Compound; Space group; System; Method; Remark; Initial-state shift in Si 2p core-electron binding energy (ΔCEBE) from its perfect-crystal value, for a single atom 1.4 Å from the defect center [eV]; Initial-state shift in Si 2p core-electron binding energy (ΔCEBE) from its perfect-crystal value, for a single atom 3.1 Å from the defect center [eV]
ZrSiO4; I41/amd; vacancy of O next to interstitial H, charge -3; DFT-r2SCAN; "such values missed their lab check; the frozen core may make Si's shifts 10 to 20% too large"; -2.03; -0.67